Computed values

According to DFT-r2SCAN, In4AuPd5 in P4/mmm has a number of 4d electrons per palladium atom in filled states of 9.4, an occupied Pd 4d band center relative to the Fermi level of -3.18 eV, a number of 5d electrons per gold atom in filled states of 9.7, an occupied Au 5d band center relative to the Fermi level of -4.22 eV, a number of 5s electrons per indium atom in filled states of 1.0 and an occupied In 5s band center relative to the Fermi level of -6.81 eV.
At the DFT-r2SCAN level, Zn10Cu2Y in Fmmm shows a number of 4d electrons per yttrium atom in filled states of 3.0, an occupied Y 4d band center relative to the Fermi level of -2.10 eV, a number of 3d electrons per copper atom in filled states of 9.8, an occupied Cu 3d band center relative to the Fermi level of -3.36 eV, a number of 3d electrons per zinc atom in filled states of 10 and an occupied Zn 3d band center relative to the Fermi level of -7.63 eV.
According to DFT-r2SCAN, AlRhCe in Pnma has a number of 3p electrons per aluminum atom in filled states of 2.0 and an occupied Al 3p band center relative to the Fermi level of -2.56 eV.
At the DFT-r2SCAN level, Sn3ScAg2Se6 in C2/m shows a number of 4p electrons per selenium atom in filled states of 4.7 and an occupied Se 4p band center relative to the Fermi level of -3.11 eV.
According to r2SCAN+U, NiGdO3 in R-3c has a number of 5d electrons per gadolinium atom in filled states of 1.2, an occupied Gd 5d band center relative to the Fermi level of -3.58 eV, a number of 4f electrons per gadolinium atom in filled states of 7.1, an occupied Gd 4f band center relative to the Fermi level of -3.45 eV, a number of 3d electrons per nickel atom in filled states of 8.0 and an occupied Ni 3d band center relative to the Fermi level of -3.87 eV.
At the r2SCAN+U+rVV10 level, RuFe2I8 in C2/m shows a number of 3d electrons per iron atom in filled states of 6.1, a Fe 3d-band center vs. VBM (occupied states) of -5.76 eV, a number of 4d electrons per ruthenium atom in filled states of 7.2, a Ru 4d-band center vs. VBM (occupied states) of -1.87 eV, a number of 5p electrons per iodine atom in filled states of 5.3 and an I 5p-band center vs. VBM (occupied states) of -2.60 eV.
According to r2SCAN+rVV10, TlAgPo in Pnma has a number of 4d electrons per silver atom in filled states of 9.8, an Ag 4d-band center vs. VBM (occupied states) of -4.35 eV, a number of 6s electrons per thallium atom in filled states of 1.9, a Tl 6s-band center vs. VBM (occupied states) of -5.44 eV, a number of 6p electrons per thallium atom in filled states of 1.2 and a Tl 6p-band center vs. VBM (occupied states) of -3.53 eV.
According to r2SCAN+rVV10, LaRhTe in F-43m has a number of 5d electrons per lanthanum atom in filled states of 2.3, a La 5d-band center vs. VBM (occupied states) of -2.42 eV, a number of 4f electrons per lanthanum atom in filled states of 0.2, a La 4f-band center vs. VBM (occupied states) of -2.01 eV, a number of 4d electrons per rhodium atom in filled states of 8.5 and a Rh 4d-band center vs. VBM (occupied states) of -1.78 eV.
According to r2SCAN+rVV10, LiTlTcCl6 in P-31c has a number of 6s electrons per thallium atom in filled states of 2.0, a Tl 6s-band center vs. VBM (occupied states) of -2.99 eV, a number of 6p electrons per thallium atom in filled states of 0.7, a number of 4d electrons per technetium atom in filled states of 5.1, a Tc 4d-band center vs. VBM (occupied states) of -2.97 eV and a number of 3p electrons per chlorine atom in filled states of 5.4.
At the DFT-r2SCAN level, InRu2Sc3 in P4/mmm shows a number of 5p electrons per indium atom in filled states of 2.4 and an occupied In 5p band center relative to the Fermi level of -2.45 eV.
According to DFT-r2SCAN, GaRuSc2 in P4/mmm has a number of 3d electrons per scandium atom in filled states of 1.8, an occupied Sc 3d band center relative to the Fermi level of -1.91 eV, a number of 4d electrons per ruthenium atom in filled states of 7.5, an occupied Ru 4d band center relative to the Fermi level of -1.96 eV, a number of 4s electrons per gallium atom in filled states of 1.2 and an occupied Ga 4s band center relative to the Fermi level of -6.73 eV.
At the DFT-r2SCAN level, SnGaPtCa in C2/m shows a number of 5s electrons per tin atom in filled states of 1.5, an occupied Sn 5s band center relative to the Fermi level of -7.72 eV, a number of 5p electrons per tin atom in filled states of 2.9 and an occupied Sn 5p band center relative to the Fermi level of -3.39 eV.